uncovered (111) face of CoSi2 with a terminal silicon–cobalt–silicon trilayer, surface Si atom (bonded to 3 Co and 2 Si, and to O of the adsorbate; 0.1 Å below the adsorbate-free surface's top heavy atom) beside intact adsorbed W(CO)6, coverage = 0.91/nm2; r²SCAN+rVV10 (remark: partly dissociated, with a bond stretched by over 18%; at best metastable, as a reacted form is lower); Si-Co bond length (min): 2.30 angstrom; longest Si–Co bond length: 2.32 angstrom; lower end of the Si–Si bond-length range: 2.58 angstrom; largest bonded Si–Si distance: 2.61 angstrom; r(Si_surf–O_ads): 1.75 angstrom